At the mBEEF level, tellurium incorporated on the iodine sublattice (5-fold site) in monoclinic Ba₄PoI₄ (space group C2/m, monoclinic) (1 in 12) (remark: doubtful: it includes the strain energy of another functional's geometry) shows an energy of substitution of -0.90 eV.
At the DFT (PBEsol) level, arsenic incorporated on the silicon sublattice in rhombohedral lithium platinum silicide Li₄Pt₃Si (space group R32, rhombohedral) (1 in 4) shows an energy of substitution of 1.00 eV.
According to SCAN+rVV10, arsenic incorporated on the titanium sublattice in tetragonal Ti₂Ag intermetallic (space group I4/mmm, tetragonal) (1 in 18) (remark: doubtful: it includes the strain energy of another functional's geometry) has an energy of substitution of -0.89 eV.
According to HSE06 hybrid DFT, cadmium incorporated on the gallium sublattice (site 4 of 5) in monoclinic Ga₅AlNP₅ (space group Pm, monoclinic) (1 in 10) (remark: doubtful: it includes the strain energy of another functional's geometry) has an energy of substitution of 1.92 eV.
According to r²SCAN+D3(BJ)-ATM, S substituting for N (next to 1 Ge and 2 Si) in GeSiN2O (space group Pmm2) (1 in 16) has an energy of substitution of 2.40 eV.
At the DFT-LDA level, Ag substituting for Mg in MgZnSe2 (space group I-42d) (1 in 8) (remark: doubtful: it includes the strain energy of another functional's geometry) shows an energy of substitution of 3.37 eV.
At the vdW-DF-cx level, Sb substituting for Te in Hf3S3Se2Te (space group P3m1) (1 in 4) (remark: doubtful: it includes the strain energy of another functional's geometry) shows an energy of substitution of 1.21 eV.
According to r²SCAN+D3(BJ)-ATM, vanadium incorporated on the magnesium sublattice in B8 MgTe (1 in 36) has an energy of substitution of 0.90 eV.
According to r2SCAN meta-GGA, scandium incorporated on the niobium sublattice (site 1 of 3) in monoclinic Nb₅Ru intermetallic (space group C2/m, monoclinic) (1 in 20) has an energy of substitution of 0.11 eV.
According to r²SCAN+D3(BJ), sulfur incorporated on the arsenic sublattice (site 4 of 7) in orthorhombic gallium aluminum arsenide Ga₄Al₃As₇ (space group Imm2, orthorhombic) (1 in 14) has an energy of substitution of 0.57 eV.
At the HSE06 hybrid DFT level, bismuth incorporated on the antimony sublattice in double perovskite Ba₂YSbO₆ (space group Fm3̄m, cubic) (1 in 4) (remark: doubtful: it includes the strain energy of another functional's geometry) shows an energy of substitution of 3.03 eV.
At the r²SCAN+rVV10 level, silicon incorporated on the gallium sublattice (site 6 of 8) in rhombohedral Ga₄P₃As (space group R3m, rhombohedral) (1 in 24) shows an energy of substitution of 1.70 eV.
At the HSE06 hybrid DFT level, antimony incorporated on the vanadium sublattice in D022 VPt₃ (1 in 8) (remark: doubtful: it includes the strain energy of another functional's geometry) shows an energy of substitution of 1.57 eV.
According to rSCAN, cadmium incorporated on the gallium sublattice in tetragonal copper indium gallium selenide Cu₂InGaSe₄ (space group I4̄2m, tetragonal) (1 in 4) (remark: doubtful: it includes the strain energy of another functional's geometry) has an energy of substitution of 0.50 eV.
At the PET-OMat-S (machine-learned potential) level, copper incorporated on the palladium sublattice (12-fold site) in tetragonal yttrium palladium silicide YPd₅Si (space group P4/mmm, tetragonal) (1 in 20) shows an energy of substitution of 0.98 eV.
According to r2SCAN meta-GGA, tin incorporated on the magnesium sublattice in rhombohedral Ca₄MgIn₃ intermetallic (space group R3̄m, rhombohedral) (1 in 4) has an energy of substitution of -0.99 eV.
According to r²SCAN+D3(BJ)-ATM, mercury incorporated on the silver sublattice (8-fold site) in weberite-type Ag₂ZnAlF₇ (1 in 8) has an energy of substitution of 0.82 eV.
According to DFT-LDA, indium incorporated on the lead sublattice (site 1 of 2) in rhombohedral sodium scandium lead oxide NaScPb₂O₆ (space group R3, rhombohedral) (1 in 6) (remark: doubtful: it includes the strain energy of another functional's geometry) has an energy of substitution of 0.16 eV.
According to SevenNet-0 (machine-learned potential), Te substituting for Sb in In5AsSb4 (space group I-4) (1 in 12) has an energy of substitution of -0.45 eV.
According to DFT (PBEsol), bromine incorporated on the sulfur sublattice (site 2 of 6) in a sheet of W₄MoS₆Te₄ (1 in 18) (remark: doubtful) has an energy of substitution of 1.60 eV.
According to DFT (PBEsol), vanadium incorporated on the indium sublattice in delafossite AgInO₂ (space group R3̄m, rhombohedral) (1 in 7) has an energy of substitution of -1.31 eV.
At the WC level, Cs substituting for Rb in RbMo3S3 (space group P63/m) (1 in 4) (remark: doubtful: it includes the strain energy of another functional's geometry) shows an energy of substitution of -0.21 eV.
At the DFT (PBEsol) level, hafnium incorporated on the lutetium sublattice in cubic Lu₄NiGa₁₂ intermetallic (space group Im3̄m, cubic) (1 in 8) (remark: doubtful) shows an energy of substitution of 0.85 eV.
According to r2SCAN meta-GGA, cadmium incorporated on the bismuth sublattice in tetragonal USbBi (space group P4/nmm, tetragonal) (1 in 8) (remark: doubtful: it includes the strain energy of another functional's geometry) has an energy of substitution of -0.58 eV.